[TASK] interstitial O near the interface of SiO2 on Si0.75Ge0.25(110) strained to Si, 0.3 Å from interface 1 inside Si0.75Ge0.25, charge-dependent bonding: 2 Si at 0, 2 Si at -2 (remark: one site in one model; shallow levels aren't counted): stable charge state q for EF anywhere in the Si0.75Ge0.25 band gap = 0.00 e